DFT results

ordered Mg<sub>0.75</sub>Zn<sub>0.25</sub>S (Pm-3m), external pressure of 6 GPa
functional: DFT-PBE
remark: doubtful: it includes the strain energy of another functional's geometry
ΔH relative to R-3m: -1.87 meV/atom